At the r2SCAN+rVV10 level, the Lu-Ni compound LuNi (Pm-3m, no. 221) shows a density of states N(E) averaged over approximately EF ± 0.2 eV of 0.580 states/eV per atom, a mean carrier speed at the Fermi energy of 7.155 10⁵ m/s, a ħω_p (directional average) of 6.670 eV and a ρ × λ (directional average) of 7.725 10⁻¹⁶ Ω m². According to r2SCAN+SOC, the La-Zn-Ga compound La3Zn2Ga (P4/mmm, no. 123) (ε_biax = -0.75% in the (100) plane) has a density of states N(E) averaged over approximately EF ± 0.2 eV of 1.034 states/eV per atom, a total energy per atom referenced to zero strain of 0.613 meV atom⁻¹ and a ⟨σ∥⟩ (tension positive) of -0.490 GPa. According to PBEsol, ScTiCu2 (Pmma) has a density of states N(E) averaged over approximately EF ± 0.2 eV of 0.995 states/eV per atom, a spin polarisation near the Fermi level of 16.79 % and a maximum spin magnetic moment on a single atom of 0.225 μ_B. According to HSE06, NiSbSe (Pmn21) (on the lattice of CuSbSe) has a density of states N(E) averaged over approximately EF ± 0.2 eV of 0.508 states/eV per atom. At the HSE06 level, the hafnium niobium carbide Hf3NbC4 (Cmmm, no. 65) shows a density of states N(E) averaged over approximately EF ± 0.2 eV of 0.157 states/eV per atom, a GH of 216.4 GPa, a Hill Young's modulus EH of 512.1 GPa, a polycrystalline Poisson's ratio ν (Hill average) of 0.183, an aggregate compressional wave velocity VP of 6.926 km s⁻¹ and a transverse sound velocity vt of the polycrystalline aggregate of 4.313 km s⁻¹. According to HSE06, YTa2Ni2 (I4/mmm) has a density of states N(E) averaged over approximately EF ± 0.2 eV of 1.053 states/eV per atom. At the HSE06 level, the Nb-Zn-Ga compound Nb2ZnGa5 (Cmmm, no. 65) (constrained to the Hf2ZnGa5 lattice) shows a density of states N(E) averaged over approximately EF ± 0.2 eV of 0.258 states/eV per atom. According to HSE12s, the calcium iridium germanide CaIrGe2 (R-3m, no. 166) has a density of states N(E) averaged over approximately EF ± 0.2 eV of 0.493 states/eV per atom and a mean carrier speed at the Fermi energy of 4.856 10⁵ m/s. According to r2SCAN, the Pt-Pd-Hg compound Pt2Pd2Hg (Immm, no. 71) has a density of states N(E) averaged over approximately EF ± 0.2 eV of 1.077 states/eV per atom. At the TM level, the W-Pd compound WPd3 (I4/mmm, no. 139) (uniaxially strained by -1% along [110]) shows a density of states N(E) averaged over approximately EF ± 0.2 eV of 0.640 states/eV per atom, a mean carrier speed at the Fermi energy of 3.944 10⁵ m/s, a total energy per atom referenced to zero strain of 1.543 meV atom⁻¹ and a tension-positive uniaxial stress of -3.362 GPa. According to PBEsol, the gold indium telluride AuInTe4 (C2/m, no. 12) has a density of states N(E) averaged over approximately EF ± 0.2 eV of 0.525 states/eV per atom. According to PBEsol, the Y-Ni-In compound YNi4In (F-43m, no. 216) has a density of states N(E) averaged over approximately EF ± 0.2 eV of 0.695 states/eV per atom, a GH of 61.16 GPa, a Hill Young's modulus EH of 161.8 GPa, an elastic modulus C11 of 215.9 GPa, an elastic modulus C12 of 120.0 GPa and an elastic modulus C44 of 71.94 GPa. At the SG4 level, PtPbAsO6 (P312, no. 149) shows a density of states N(E) averaged over approximately EF ± 0.2 eV of 0.397 states/eV per atom, a GH of 52.94 GPa, a Hill Young's modulus EH of 134.4 GPa, an elastic modulus C11 of 252.1 GPa, an elastic modulus C12 of 122.3 GPa and an elastic modulus C13 of 54.86 GPa. At the LDA level, HfPdCuGe2 (I-4m2) shows a density of states N(E) averaged over approximately EF ± 0.2 eV of 0.259 states/eV per atom. At the LDA level, WMo2Al (P42/mmc) shows a density of states N(E) averaged over approximately EF ± 0.2 eV of 0.448 states/eV per atom. According to LDA, the Ta-Ti-W compound TaTiW6 (P4/mmm, no. 123) (remark: doubtful) has a density of states N(E) averaged over approximately EF ± 0.2 eV of 0.547 states/eV per atom. At the r2SCAN level, the Ca-Rh-Cu compound Ca2Rh3Cu (R-3m, no. 166) shows a density of states N(E) averaged over approximately EF ± 0.2 eV of 0.908 states/eV per atom. According to PBEsol, CuGeSbTe (R3m, no. 160) (+2.4% [0001]/[11-20] shear strain) has a density of states N(E) averaged over approximately EF ± 0.2 eV of 0.206 states/eV per atom, a mean carrier speed at the Fermi energy of 5.191 10⁵ m/s, a total energy per atom referenced to zero strain of 1.038 meV atom⁻¹ and a σ_shear of 0.519 GPa. At the r2SCAN level, Ti4AsSiN2 (P-6m2, no. 187) (constrained to the Ti4AuSiN2 lattice) shows a density of states N(E) averaged over approximately EF ± 0.2 eV of 0.535 states/eV per atom. At the r2SCAN level, the Mo-Pd compound Mo3Pd (Pm-3n, no. 223) (constrained to the Nb3Pd lattice) shows a density of states N(E) averaged over approximately EF ± 0.2 eV of 1.167 states/eV per atom. According to r2SCAN, the Ag-In compound Ag4In (C2/m, no. 12) has a density of states N(E) averaged over approximately EF ± 0.2 eV of 0.272 states/eV per atom, a ħω_p (directional average) of 8.330 eV and a ρ × λ (directional average) of 9.651 10⁻¹⁶ Ω m². At the HSE06 level, Co3Al2B2 (Cmmm) shows a density of states N(E) averaged over approximately EF ± 0.2 eV of 0.372 states/eV per atom. At the WC level, the scandium titanium gallium carbide Sc2TiGaC (P4/mmm, no. 123) shows a density of states N(E) averaged over approximately EF ± 0.2 eV of 0.484 states/eV per atom. According to mBEEF, the Cu-Rh-Pt compound Cu3Rh2Pt (P3m1, no. 156) has a density of states N(E) averaged over approximately EF ± 0.2 eV of 1.106 states/eV per atom. According to rVV10, TaWSe3Te (P3m1, no. 156) (+1.5% [0001]/[1-100] shear strain) has a density of states N(E) averaged over approximately EF ± 0.2 eV of 0.564 states/eV per atom, a total energy per atom referenced to zero strain of 0.166 meV atom⁻¹ and a σ_shear of 0.148 GPa. According to r2SCAN, the titanium tungsten nitride Ti3WN2 (Imm2, no. 44) (remark: doubtful: the average over energy may be far from the value at the Fermi level itself, and can even change the other way) has a density of states N(E) averaged over approximately EF ± 0.2 eV of 0.629 states/eV per atom. At the PBEsol level, Zr4AgCu (P4/mmm) shows a density of states N(E) averaged over approximately EF ± 0.2 eV of 0.681 states/eV per atom, a GH of 43.54 GPa, a Hill Young's modulus EH of 116.0 GPa, an elastic modulus C11 of 176.7 GPa, an elastic modulus C12 of 61.92 GPa and an elastic modulus C13 of 104.6 GPa. According to HSE06, the scandium palladium copper germanide ScPdCuGe2 (I-4m2, no. 119) (ε_biax = -3.6% in the (001) plane) has a density of states N(E) averaged over approximately EF ± 0.2 eV of 0.303 states/eV per atom, a total energy per atom referenced to zero strain of 20.31 meV atom⁻¹ and a ⟨σ∥⟩ (tension positive) of -6.094 GPa. According to rSCAN, Sb4AlNAs4 (I-4, no. 82) (uniaxially strained by +0.5% along [110]) has a density of states N(E) averaged over approximately EF ± 0.2 eV of 0.077 states/eV per atom. At the PBEsol level, Ge6SiC (P3m1, no. 156) (ε_biax = -1.5% in the (0001) plane) shows a density of states N(E) averaged over approximately EF ± 0.2 eV of 0.091 states/eV per atom, a total energy per atom referenced to zero strain of 5.272 meV atom⁻¹ and a ⟨σ∥⟩ (tension positive) of -2.942 GPa. According to HSE06, the zirconium manganese oxide Zr3MnO (Pm-3m, no. 221) has a density of states N(E) averaged over approximately EF ± 0.2 eV of 0.510 states/eV per atom, a spin polarisation near the Fermi level of -30.78 %, a GH of 65.33 GPa, a Hill Young's modulus EH of 169.2 GPa, an elastic modulus C11 of 223.6 GPa and an elastic modulus C12 of 94.35 GPa. According to PBEsol, Ge3Pb3C2 (Cm) has a density of states N(E) averaged over approximately EF ± 0.2 eV of 0.349 states/eV per atom.